Computed values

gas-phase reaction AlF3 + HCOOH → Al(HCOO)F2 + HF; ωB97M-V//ωB97X-D3(BJ); transmission coefficient κ (Eckart tunneling, highest TS, 100 °C): 1; transmission coefficient κ (Eckart tunneling, highest TS, 200 °C): 1; transmission coefficient κ (Eckart tunneling, highest TS, 300 °C): 1; transmission coefficient κ (Eckart tunneling, highest TS, 400 °C): 1
homogeneous gas-phase silylation step BBr3 + Si2H6 → BBr2SiH3 + SiH3Br; ωB97M-V//ωB97X-D3(BJ); transmission coefficient κ (Eckart tunneling, highest TS, 100 °C): 1; transmission coefficient κ (Eckart tunneling, highest TS, 200 °C): 1; transmission coefficient κ (Eckart tunneling, highest TS, 300 °C): 1; transmission coefficient κ (Eckart tunneling, highest TS, 400 °C): 1
gas-phase ligand exchange RuCp2 + AlH3 → RuHCp + AlH2Cp; ωB97M-V//ωB97X-D3(BJ); transmission coefficient κ (Eckart tunneling, highest TS, 100 °C): 1; transmission coefficient κ (Eckart tunneling, highest TS, 200 °C): 1; transmission coefficient κ (Eckart tunneling, highest TS, 300 °C): 1; transmission coefficient κ (Eckart tunneling, highest TS, 400 °C): 1
gas-phase abstraction Ir(MeCp)(chd) + CH3 → Ir(cyclo[C(CH2)CHCHCHCH])(chd) + CH4, chd: 1,3-cyclohexadiene; ωB97M-V//ωB97X-D3(BJ); transmission coefficient κ (Eckart tunneling, highest TS, 100 °C): 12; transmission coefficient κ (Eckart tunneling, highest TS, 200 °C): 4.1; transmission coefficient κ (Eckart tunneling, highest TS, 300 °C): 2.5; transmission coefficient κ (Eckart tunneling, highest TS, 400 °C): 1.9
gas-phase reaction Hf(CH3O)(MeCp)2(CH3) + HOSiH2OSiH2OH → Hf(OSiH2OSiH2OH)(CH3O)(MeCp)2 + CH4, second reactant: a molecular model of a pair of neighbouring silanols; surface modeled: silica; ωB97M-V//ωB97X-D3(BJ); transmission coefficient κ (Eckart tunneling, highest TS, 100 °C): 1.1; transmission coefficient κ (Eckart tunneling, highest TS, 200 °C): 1; transmission coefficient κ (Eckart tunneling, highest TS, 300 °C): 1; transmission coefficient κ (Eckart tunneling, highest TS, 400 °C): 1
the gas-phase silylation SiCl(CH3)3 + SiH4 → CH3Si(CH3)2SiH3 + HCl; ωB97M-V//ωB97X-D3(BJ); transmission coefficient κ (Eckart tunneling, highest TS, 100 °C): 1.2; transmission coefficient κ (Eckart tunneling, highest TS, 200 °C): 1.1; transmission coefficient κ (Eckart tunneling, highest TS, 300 °C): 1.1; transmission coefficient κ (Eckart tunneling, highest TS, 400 °C): 1.1
the gas-phase silylation MoOCl4 + SiH2Cl2 → MoO(SiHCl2)Cl3 + HCl; ωB97M-V//ωB97X-D3(BJ) (ωB97X-V for some structures); transmission coefficient κ (Eckart tunneling, highest TS, 100 °C): 1.9; transmission coefficient κ (Eckart tunneling, highest TS, 200 °C): 1.5; transmission coefficient κ (Eckart tunneling, highest TS, 300 °C): 1.3; transmission coefficient κ (Eckart tunneling, highest TS, 400 °C): 1.2
gas-phase reaction SiHCl3 + HN(CH3)2 → SiHCl2N(CH3)2 + HCl; ωB97M-V//ωB97X-D3(BJ); transmission coefficient κ (Eckart tunneling, highest TS, 100 °C): 1; transmission coefficient κ (Eckart tunneling, highest TS, 200 °C): 1; transmission coefficient κ (Eckart tunneling, highest TS, 300 °C): 1; transmission coefficient κ (Eckart tunneling, highest TS, 400 °C): 1
the gas-phase silylation Hf(N(CH3)2)4 + SiH4 → Hf(N(CH3)2)3(SiH3) + HN(CH3)2; ωB97M-V//ωB97X-D3(BJ); transmission coefficient κ (Eckart tunneling, highest TS, 100 °C): 3.2; transmission coefficient κ (Eckart tunneling, highest TS, 200 °C): 2.1; transmission coefficient κ (Eckart tunneling, highest TS, 300 °C): 1.6; transmission coefficient κ (Eckart tunneling, highest TS, 400 °C): 1.4
gas-phase ligand exchange Cu(acac)2 + SiH2Cl2 → Cu(acac)Cl + SiH2ClOC(CH3)(CHC(CH3)(O)), acac: acetylacetonate; ωB97M-V//ωB97X-D3(BJ); transmission coefficient κ (Eckart tunneling, highest TS, 100 °C): 1; transmission coefficient κ (Eckart tunneling, highest TS, 200 °C): 1; transmission coefficient κ (Eckart tunneling, highest TS, 300 °C): 1; transmission coefficient κ (Eckart tunneling, highest TS, 400 °C): 1
gas-phase reaction HfI4 + SiH(NH2)3 → HfHI3 + SiI(NH2)3, second reactant: a molecular model of a hydride on nitride; surface modeled: silicon nitride; ωB97M-V//ωB97X-D3(BJ) (remark: another of the model's groups binds in the highest saddle, which may lie too low); transmission coefficient κ (Eckart tunneling, highest TS, 100 °C): 1; transmission coefficient κ (Eckart tunneling, highest TS, 200 °C): 1; transmission coefficient κ (Eckart tunneling, highest TS, 300 °C): 1; transmission coefficient κ (Eckart tunneling, highest TS, 400 °C): 1
abstraction reaction MoF5 + H → MoF4 + HF in the gas phase; ωB97M-V//ωB97X-D3(BJ); transmission coefficient κ (Eckart tunneling, highest TS, 100 °C): 1.4; transmission coefficient κ (Eckart tunneling, highest TS, 200 °C): 1.2; transmission coefficient κ (Eckart tunneling, highest TS, 300 °C): 1.1; transmission coefficient κ (Eckart tunneling, highest TS, 400 °C): 1.1
gas-phase abstraction Ir(EtCp)(cod) + H → Ir(cyclo[C(CHCH3)CHCHCHCH])(cod) + H2, cod: 1,5-cyclooctadiene; ωB97M-V//ωB97X-D3(BJ); transmission coefficient κ (Eckart tunneling, highest TS, 100 °C): 3.4; transmission coefficient κ (Eckart tunneling, highest TS, 200 °C): 2.1; transmission coefficient κ (Eckart tunneling, highest TS, 300 °C): 1.7; transmission coefficient κ (Eckart tunneling, highest TS, 400 °C): 1.5
gas-phase oxidative addition Ru(chd)(CO)2 + H2 → RuH2(chd)(CO)2, chd: 1,3-cyclohexadiene; ωB97M-V//ωB97X-D3(BJ); transmission coefficient κ (Eckart tunneling, highest TS, 100 °C): 1; transmission coefficient κ (Eckart tunneling, highest TS, 200 °C): 1; transmission coefficient κ (Eckart tunneling, highest TS, 300 °C): 1; transmission coefficient κ (Eckart tunneling, highest TS, 400 °C): 1
gas-phase silylation Ir(Me-amd)(CO)2 + SiH4 → Ir(SiH3)(CO)2 + HMe-amd, HMe-amd: N,N'-dimethylacetamidine, Me-amd: N,N'-dimethylacetamidinate; ωB97M-V//ωB97X-D3(BJ); transmission coefficient κ (Eckart tunneling, highest TS, 100 °C): 1; transmission coefficient κ (Eckart tunneling, highest TS, 200 °C): 1; transmission coefficient κ (Eckart tunneling, highest TS, 300 °C): 1; transmission coefficient κ (Eckart tunneling, highest TS, 400 °C): 1
gas-phase ligand exchange Mo(N(CH3)2)4 + SiH2Cl2 → Mo(N(CH3)2)3Cl + SiH2ClN(CH3)2; ωB97M-V//ωB97X-D3(BJ); transmission coefficient κ (Eckart tunneling, highest TS, 100 °C): 1; transmission coefficient κ (Eckart tunneling, highest TS, 200 °C): 1; transmission coefficient κ (Eckart tunneling, highest TS, 300 °C): 1; transmission coefficient κ (Eckart tunneling, highest TS, 400 °C): 1
gas-phase reaction CH3CH2SH + cyclo[NHSiH2NHSiH2] → CH3CH2SSiH2NHSiH2NH2, second reactant: a molecular model of a silazane ring of two Si; surface modeled: silicon nitride; ωB97M-V//ωB97X-D3(BJ); transmission coefficient κ (Eckart tunneling, highest TS, 100 °C): 3.7; transmission coefficient κ (Eckart tunneling, highest TS, 200 °C): 2.1; transmission coefficient κ (Eckart tunneling, highest TS, 300 °C): 1.6; transmission coefficient κ (Eckart tunneling, highest TS, 400 °C): 1.4
the gas-phase oxidative addition Ru(CO)3 + NH3 → RuH(NH2)(CO)3; ωB97M-V//ωB97X-D3(BJ); transmission coefficient κ (Eckart tunneling, highest TS, 100 °C): 1; transmission coefficient κ (Eckart tunneling, highest TS, 200 °C): 1; transmission coefficient κ (Eckart tunneling, highest TS, 300 °C): 1; transmission coefficient κ (Eckart tunneling, highest TS, 400 °C): 1
the gas-phase reaction MoOCl4 + Si(OH)(OSiH3)3 → MoO(OSi(OSiH3)3)Cl3 + HCl, second reactant: a molecular model of a lone silanol; surface modeled: silica; ωB97M-V//ωB97X-D3(BJ); transmission coefficient κ (Eckart tunneling, highest TS, 100 °C): 1.3; transmission coefficient κ (Eckart tunneling, highest TS, 200 °C): 1.2; transmission coefficient κ (Eckart tunneling, highest TS, 300 °C): 1.1; transmission coefficient κ (Eckart tunneling, highest TS, 400 °C): 1.1
gas-phase abstraction from BBr3 by CH3 to form BBr2 and CH3Br; ωB97M-V//ωB97X-D3(BJ); transmission coefficient κ (Eckart tunneling, highest TS, 100 °C): 1; transmission coefficient κ (Eckart tunneling, highest TS, 200 °C): 1; transmission coefficient κ (Eckart tunneling, highest TS, 300 °C): 1; transmission coefficient κ (Eckart tunneling, highest TS, 400 °C): 1
vapor-phase conversion of RuCl4 into RuH2Cl4 via H2 oxidative addition; ωB97M-V//ωB97X-D3(BJ) (remark: spin-contaminated); transmission coefficient κ (Eckart tunneling, highest TS, 100 °C): 1; transmission coefficient κ (Eckart tunneling, highest TS, 200 °C): 1; transmission coefficient κ (Eckart tunneling, highest TS, 300 °C): 1; transmission coefficient κ (Eckart tunneling, highest TS, 400 °C): 1
gas-phase reaction CoCp2 + SiH(NH2)3 → CoHCp + Si(NH2)3(cyclo[CHCHCHCHCH]), second reactant: a molecular model of a hydride on nitride; surface modeled: silicon nitride; ωB97M-V//ωB97X-D3(BJ) (remark: another of the model's groups binds in the highest saddle, which may lie too low); Eckart tunneling factor at the highest transition state (100 °C, quartet path): 1; Eckart tunneling factor at the highest transition state (200 °C, quartet path): 1; Eckart tunneling factor at the highest transition state (300 °C, quartet path): 1; Eckart tunneling factor at the highest transition state (400 °C, quartet path): 1
gas-phase ligand exchange Si(CH3)3(N(CH3)2) + SiH2Cl2 → SiCl(CH3)3 + SiH2ClN(CH3)2; ωB97M-V//ωB97X-D3(BJ); transmission coefficient κ (Eckart tunneling, highest TS, 100 °C): 1; transmission coefficient κ (Eckart tunneling, highest TS, 200 °C): 1; transmission coefficient κ (Eckart tunneling, highest TS, 300 °C): 1; transmission coefficient κ (Eckart tunneling, highest TS, 400 °C): 1
gas-phase reaction CoCp2 + Si(NH2)4 → Co(NHSi(NH2)3)Cp + CpH, second reactant: a molecular model of an amino group; surface modeled: silicon nitride; ωB97M-V//ωB97X-D3(BJ) (remark: another of the model's groups binds in the highest saddle, which may lie too low); Eckart tunneling factor at the highest transition state (100 °C, quartet path): 2.1; Eckart tunneling factor at the highest transition state (200 °C, quartet path): 1.6; Eckart tunneling factor at the highest transition state (300 °C, quartet path): 1.4; Eckart tunneling factor at the highest transition state (400 °C, quartet path): 1.3